Simulation summary

NaCoTaO4 (space group P1); r2SCAN+U; largest atomic moment 2.56 μB; magnetisation 0.00 T; lead of parallel spins over the best other order -1.5 meV per magnetic atom
PbGe2O6 (space group P2_12_12); r2SCAN; shear modulus 100 GPa; Young's modulus 258 GPa
Cu5O4F (space group P-1); HSE06; computed least direct gap 1.48 eV; density 5.29 g/cm³
MnFeO3 (space group C2/c); r2SCAN+U; largest atomic moment 3.87 μB; magnetisation 0.00 T; lead of parallel spins over the best other order -150.7 meV per magnetic atom
MoBr2F2 (space group Cmce); r2SCAN+U+rVV10; lead of parallel spins over the best other order -10.2 meV per magnetic atom
dichromium phosphide (space group Pnnm); r2SCAN; density 5.62 g/cm³; energy above competing phases 77 meV/atom; cohesive energy 3.78 eV/atom; states at Fermi level 0.49 per eV per atom
MnAlO2(BO3) (space group P-1); r2SCAN+U; largest atomic moment 2.53 μB; magnetisation 0.00 T; lead of parallel spins over the best other order -3 meV per magnetic atom
ScTi3Mn8 (space group Cm); r2SCAN; bulk modulus 74 GPa
Y4As2Se3 (space group Cc); r2SCAN+rVV10; computed least direct gap 0.71 eV
Y2Mn3Ni(0001) slab (space group R-3m); r2SCAN; work function 2.84 eV
Ta2O3 (space group R-3); r2SCAN; shear modulus 77 GPa; Young's modulus 199 GPa
ZnRh2SiS6 (space group Cm); r2SCAN+rVV10; density 4.63 g/cm³; energy above competing phases -2 meV/atom; cohesive energy 4.41 eV/atom
TlAgMoS4(110) slab (space group I-4); r2SCAN+rVV10 (remark: perhaps lowered by a distortion); surface energy 0.25 J/m²
Ba2CuInS4 (space group P2_1); r2SCAN; volume 28.2 Å³ per atom
Hf2MnAl3 (space group R-3m), (11-23) surface; r2SCAN; work function 4.11 eV
α-molybdenum diboride; r2SCAN; energy of formation -0.27 eV per atom [expt.: formation enthalpy = -96.2 kJ/mol (hexagonal, 298 K)]
vanadium monotelluride (space group P6_3/mmc); r2SCAN+rVV10; density 6.49 g/cm³; energy above competing phases 64 meV/atom; cohesive energy 4.29 eV/atom
molybdenum(III) bromide (space group R-3c); r2SCAN+U+rVV10; density 5.19 g/cm³; energy above competing phases 97 meV/atom [expt.: MoBr3 (hexagonal, P63/mcm): density = 4.89 g/cm³ (298 K)]
Ti4MnIn3(110) slab (space group P4/mmm); r2SCAN; surface energy 1.40 J/m²
Al2Te2S (space group C2); r2SCAN+rVV10; density 3.70 g/cm³; energy above competing phases 72 meV/atom; cohesive energy 3.82 eV/atom
InMoN2 (space group C2/m); r2SCAN; volume 15.9 Å³ per atom
Mg2Fe2Se5 (space group P-3m1); r2SCAN+rVV10; magnetisation with spins free to turn 0.00 T; lead of the lowest order, collinear or not, over parallel spins 374 meV per magnetic atom
Sr2ZrSe4 (space group Pnma); r2SCAN; density 4.86 g/cm³; energy above competing phases 59 meV/atom; cohesive energy 4.74 eV/atom
Zr4Sb3 (space group I-43d); r2SCAN; density 7.52 g/cm³; energy above competing phases 41 meV/atom; cohesive energy 5.13 eV/atom; states at Fermi level 0.72 per eV per atom
WGaSi (space group Pbcm); r2SCAN; energy of formation -0.13 eV per atom
Sr6TiRu3VO18 (space group R3); r2SCAN; volume 12.3 Å³ per atom
MnFeCo2Al4 (space group Imm2); r2SCAN; computed band gap 0.00 eV
CuAl2SiTe6 (space group C2); r2SCAN+rVV10; volume 30.4 Å³ per atom
MgNi4S5 (space group Amm2); r2SCAN+rVV10 (remark: the magnetic order is undecided); largest atomic moment 1.27 μB; magnetisation 0.00 T; size of the spin polarisation at Fermi level 0.00 %
GaHfBO5 (space group P2_1/c); r2SCAN; net moment 0.00 μB per atom
Co4NiB (space group Cmcm); r2SCAN (remark: the magnetic order is undecided); largest atomic moment 2.11 μB; magnetisation 1.49 T; size of the spin polarisation at Fermi level 52 %; lead of parallel spins over the best other order 0.0 meV per magnetic atom
Sr8Ti5Re3O24 (space group Pm-3m); r2SCAN+U (remark: the magnetic order is undecided); net moment 0.07 μB per atom